low-density amorphous structure of InGaZnO₄ at 5.24 grams per cubic centimetre, O atom (neighbours Zn at 1.86 Å (which has 3 O), Zn at 1.89 Å (4 O), In at 2.05 Å (5 O)), defect-free, quenched sample 8, 1 eV broadening, energy scale calibrated to ZnO's measured peak
functional: r2SCAN with a full core hole
remark: such values missed their lab check; a learned potential made the glass
onset of the O K-edge absorption (where the cross-section reaches 0.25 Mb): 531.73 eV
centroid of the O K-edge absorption (over 528 to 548 eV): 538.43 eV
peak energy of the O K-edge absorption (1st of 5 peaks): 533.1 eV
peak energy of the O K-edge absorption (2nd of 5 peaks): 534.9 eV
peak energy of the O K-edge absorption (3rd of 5 peaks): 537.4 eV
peak energy of the O K-edge absorption (4th of 5 peaks): 540.0 eV